DFT results

1. In6P5As [Cm], (010) surface, 6.3 Å film: GGA-PBEsol γ_surf 0.7 J m-2
2. Y2PtZn [P4/mmm], (110) surface, 10.1 Å film: PET-OMat-S (machine-learned potential) γ_surf 0.9 J m-2
3. α-calcium, (110) facet, t_film = 9.8 Å: GGA-PBE γ_surf 0.5 J m-2
4. GeSiC [P3m1], (11-20) surface, 6.6 Å film: GGA-PBEsol γ_surf 1.2 J m-2